At the rMS-RPBEl level, SnSi9C2 (P3m1) (remark: doubtful: it includes the strain energy of another functional's geometry) shows a heat of formation of 0.65 eV per atom. At the PET-OMat-S (machine-learned potential) level, Pt3Cu3Ga2 (Pmmm, no. 47) shows a polycrystalline shear modulus in the Voigt-Reuss-Hill approximation of 59.44 GPa, a Young's modulus (Voigt–Reuss–Hill average) of 159.8 GPa, an isotropic Poisson ratio (VRH) of 0.344, a longitudinal sound velocity v_l (polycrystalline) of 4.295 km/s, a transverse acoustic velocity v_T in polycrystalline form of 2.094 km/s and a Debye temperature (elastic) of 290.5 K. At the WC level, ScTiMn4 (F-43m, no. 216) (++−− spin pattern) shows a magnetization M of 0.00 μB/atom. According to PBEsol+SOC, NbCo3 (Fm-3m, no. 225) (with the lattice vectors of NbCu3) has an electronic DOS in a window of about ±0.2 eV centered on the Fermi energy of 2.466 states/eV per atom, a maximum atom-resolved spin moment of 1.639 μ_B and a max. abs. orbital moment on a single atom of 0.177 μ_B. According to hybrid DFT (HSE06), TaTiMoPd (P4mm) (+1.5% shear strain between [100] and [001]) has a calculated bandgap energy of 0.00 eV. At the DFT-PBEsol level, FeGaIn (Pmmm, no. 47) (spin polarisation off) shows an a of 2.794 Å, a length of lattice vector b of 4.016 Å, a lattice parameter c of 4.455 Å, a ρ of 7.984 g/cm3 and a mean nearest-neighbor separation of 2.507 Å. At the DFT-PBEsol level, Ba2BiTaO6 (Pmm2, no. 25) shows an a of 4.050 Å, a length of lattice vector b of 7.961 Å, a lattice parameter c of 5.386 Å, a ρ of 7.273 g/cm3, a mean nearest-neighbor separation of 2.124 Å and a minimum first-shell distance around Bi of 2.203 Å. According to PBEsol+D3(BJ)-ATM, MoRh4 (I4/mmm, no. 139) (remark: doubtful) has an electronic DOS in a window of about ±0.2 eV centered on the Fermi energy of 1.082 states/eV per atom.